Calculated properties

Ba4Se3Cl2 (space group R-3m, rhombohedral) / DFT (r2SCAN) / magnetization M 0.0 μB per atom
Ca4CoO5 (space group R-3m, rhombohedral) / r2SCAN+U+rVV10 (remark: the magnetic order is undecided) / magnetization M 0.3 μB per atom
DyHTe (space group P-6m2, hexagonal) / DFT (PBE) (remark: 4f moments left out) / magnetization M 0.0 μB per atom
InMo6S8 Chevrel phase / DFT (r2SCAN) / magnetization M 0.0 μB per atom
Na2CdSe2 (space group P3m1, trigonal) / DFT (r2SCAN) / magnetization M 0.0 μB per atom
CaAlGe (space group I41md, tetragonal) / DFT (r2SCAN) / magnetization M 0.0 μB per atom
LuPtSn (space group P-62m) / DFT (r2SCAN) / magnetization M 0.0 μB per atom
(As4S4)2(SCl2) (space group P1, triclinic) / r2SCAN+rVV10 / magnetization M 0.0 μB per atom
AgCa2Ta3O10 (space group P4/mmm, tetragonal) / DFT (PBE) / magnetization M 0.0 μB per atom
Lu12Ni5Al2 (space group Imm2) / DFT (r2SCAN) / magnetization M 0.1 μB per atom
AgAlTe2 (space group I-42d, tetragonal) / hybrid DFT (HSE06) / magnetization M 0.0 μB per atom
CaY2Te2S2 (space group R-3m, rhombohedral) / DFT (PBE) / magnetization M 0.0 μB per atom
CsBeF3 (space group Pnma) / r2SCAN+rVV10 / magnetization M 0.0 μB per atom
KOH·2H2O (space group P4mm, tetragonal) / DFT (r2SCAN) / magnetization M 0.0 μB per atom
RbBi2BrF6 (space group C2/m, monoclinic) / r2SCAN+rVV10 / magnetization M 0.0 μB per atom
KBaAs (space group P4/nmm, tetragonal) / r2SCAN+rVV10 / magnetization M 0.0 μB per atom
AlOCl (space group Pmmn, orthorhombic) / r2SCAN+rVV10 / magnetization M 0.0 μB per atom
manganite (MnO(OH)) / r2SCAN+U+rVV10 / magnetization M 0.0 μB per atom
FeNi3Be4 (space group Im-3m) / DFT (r2SCAN) (remark: the magnetic order is undecided) / magnetization M 0.0 μB per atom
CaEuP2 (space group P-62m, hexagonal) / r2SCAN+rVV10 (remark: the magnetic order is undecided) / magnetization M 1.7 μB per atom
RhAs2 (space group P21/c, monoclinic) / DFT (r2SCAN) / magnetization M 0.0 μB per atom
BaIn2 (space group Imma) / DFT (PBEsol) / magnetization M 0.0 μB per atom
Sr2CaCd (space group P4/mmm, tetragonal) / DFT (r2SCAN) / magnetization M 0.0 μB per atom
ThCo3Ni2 (space group Cmmm) / DFT (r2SCAN) / magnetization M 0.8 μB per atom